Calculated properties

formula, symmetry, system, theory, remark, result, experiment
TiCoAl2, P4/mmm, -, MACE-MPA-0 (machine-learned potential), -, K_0 149 GPa, -
GeTiO3, Amm2, -, HSE03, -, calculated lowest direct band-gap energy E_dir 3.228 eV, -
PbSnGeTe4, -, freestanding sheet, PBEsol, -, cell length a 4.189 Å; avg. NN distance r_NN 2.938 Å; thickness excluding van der Waals radii 11.07 Å; shortest bond length from Ge to its first coordination sphere 2.852 Å; largest Ge–ligand distance in the first coordination shell 3.031 Å, -
InCu3O2, R-3m, -, PW91, -, density of states within about 0.2 eV of the Fermi energy 0.049 states/eV per atom, -
Ge3SiO8, C2/m, -, LDA, -, calculated lowest direct band-gap energy E_dir 2.288 eV, -
V2Se5, Cmmm, -, PBE, doubtful, density of states within about 0.2 eV of the Fermi energy 0.470 states/eV per atom; spin polarization around the Fermi energy 2.53 %, -
Cd3Hg3S4Se2, Cm, +1.6% strain applied along the [100] axis, PBEsol, -, cell length a 22.23 Å; cell parameter along the b axis 4.172 Å; unit-cell parameter c 6.818 Å; ρ_calc 6.435 g/cm3; avg. NN distance r_NN 2.557 Å; shortest bond length from Se to its first coordination sphere 2.624 Å, -
Ga2Al3As5, I-4m2, pressurized to 6 GPa, r²SCAN, -, atomic volume 21.3 Å^3/atom, -
K3Sb, P63/mmc, pressurized to 3 GPa, vdW-DF-cx, -, lowest zone-center optical phonon frequency (negative if imaginary) 20.61 1/cm, -
SnSi2, Cm, +1.2% uniaxial strain along [100], PBEsol, -, atomic volume 24.5 Å^3/atom, -
Mn2P2O7, P21/c, "biaxial ε_∥ = -0.8%, (001) plane", RPBE, not the ground state, m_h* (harmonic average over directions) 1.614 mₑ; highest spin moment of any atom 4.568 Bohr magnetons, -
cubic HfO2, Fm-3m, -, PBEsol, -, formation enthalpy -3.49 eV per atom, "HfO2 (phase not stated): formation enthalpy = -271.1 kcal/mol, or -3.919 eV/atom (298 K)"
CV2, P-3m1, +2.25% biaxial strain in the (0001) plane, r²SCAN, -, lowest zone-center optical phonon frequency (negative if imaginary) 202.5 1/cm, -
Sn5Ge, Cm, -, PBEsol, -, density of states within about 0.4 eV of the Fermi energy 0.114 states/eV per atom, -
AuTeI, P21/c, "+3% biaxial strain in the (010) plane, other dimensions held", PBE0@PBE, -, calculated VBM–CBM gap 2.08 eV, "unstrained AuTeI (P21/c): optical gap = 0.9 eV (approximate value, spectral reflectance)"
V2AlSn2, Cmce, -, PBE, -, formation enthalpy -0.12 eV per atom, -